First-principles data

| Formula | Case | Functional | Remark | Energy to remove that N from the film and insert it into the electrode [eV] |
|---|---|---|---|---|
| Ir(111)/wz-Al0.67Sc0.33N(0001)/Ir(111) heterostructure under short-circuit conditions | 8 cation planes thick, ordered alloy with zigzag chains of the rarer cation, fcc Ir strained to fit the film, abrupt single-domain model, polarized from bottom to top, with one N moved from the film's outermost layer into the electrode at the top interface, one per 55 Å², neutral cell | PBEsol with a finer k-mesh on r2SCAN+rVV10 geometries | not checked against measurements | 2.95 |